Simulation summary

Compound & System & Method & Remark & Result \\
\hline
an O vacancy with added Cl near the interface of Si4O5N2 on Si(001) & 0.3 Å into the amorphous Si4O5N2 from interface 1 & HISS & one site in one model; its depth differs with its charge; not checked against measurements & passivation reaction energy (negative if exothermic) exchanging atoms with Cl2 molecules (Fermi level at mid-gap of Si) -0.80 eV; passivation reaction energy (negative if exothermic) from HCl, releasing 1/2 H2 (Fermi level at mid-gap of Si) 0.22 eV \\
near-interface V_O–Cl complex for HfO$_2$/SiO$_2$ on Si(001) & 0.1 Å into the amorphous SiO2 from interface 1, the upper (001) face of Si against SiO2 & DFT-r2SCAN & one site in one model; the passivant doesn't stay bonded at the defect; its depth differs with its charge; not checked against measurements & passivation reaction energy (negative if exothermic) exchanging atoms with Cl2 molecules (Fermi level at mid-gap of Si) -2.92 eV; passivation reaction energy (negative if exothermic) from HCl, releasing 1/2 H2 (Fermi level at mid-gap of Si) -1.95 eV \\
ordinary Si–Si bond carrying an added Cl atom near the SiO$_2$/Si(001) interface, with the SiO$_2$ nitrided & 1.2 Å into the Si from interface 1 & HISS & one site in one model; not checked against measurements & passivation reaction energy (negative if exothermic) exchanging atoms with Cl2 molecules (Fermi level at mid-gap of Si) -0.31 eV; passivation reaction energy (negative if exothermic) from HCl, releasing 1/2 H2 (Fermi level at mid-gap of Si) 0.71 eV \\
silicon dangling bond back-bonded to three N atoms with an Cl atom added, near the interface of Si$_3$N$_4$ on the polar faces of Al$_{0.25}$Ga$_{0.75}$N & 5.1 Å into the amorphous Si3N4 from interface 2, the N face, (000-1), of Al0.25Ga0.75N against Si3N4 & HISS & one site in one model; the site was built around H, so may be tight; a lower structure may be missing; not checked against measurements & passivation reaction energy (negative if exothermic) exchanging atoms with Cl2 molecules (Fermi level at mid-gap of Al0.25Ga0.75N) -2.55 eV; passivation reaction energy (negative if exothermic) from HCl, releasing 1/2 H2 (Fermi level at mid-gap of Al0.25Ga0.75N) -1.53 eV \\
a Ge dangling bond (backed by three O) with added Cl near the interface of nitrided GeO2 on Ge(001) & 5.1 Å into the amorphous GeO2 from interface 1 & DFT-HSE06 & one site in one model; the defect moves or rebonds away from this site; the site was built around H, so may be tight; a lower structure may be missing; not checked against measurements & passivation reaction energy (negative if exothermic) exchanging atoms with Cl2 molecules (Fermi level at mid-gap of Ge) -2.31 eV; passivation reaction energy (negative if exothermic) from HCl, releasing 1/2 H2 (Fermi level at mid-gap of Ge) -1.33 eV \\